Calculated properties

Q: What does HSE06 give for an O vacancy near the interface of nitrided SiO2 on 4H-SiC(11-20) (3.4 Å into the amorphous SiO2 from interface 1, at a site bonded to 2 Si) (remark: one site in one model; one charge is only metastable; this method missed its lab check)?
A: The (+1/0) charge transition level above the a-SiO2 VBM is 1.64 eV and the conduction band minimum of amorphous SiO2 minus the (+1/0) charge transition level is 5.83 eV.

Task: estimate the HSE06 result for interstitial H near the a-La2O3/a-SiO2 interface (3.1 Å from interface 1 in a-La2O3, coordinated by 1 La and 1 O in the +1 charge state and by 3 La in the -1 charge state) (remark: one site in one model; a metastable level; the H stays a proton, with its electrons on the stack's own atoms; this method missed its lab check).
Answer: (0/-1) charge transition level above the a-SiO2 VBM 4.72 eV and conduction band minimum of amorphous SiO2 minus the (0/-1) charge transition level 2.75 eV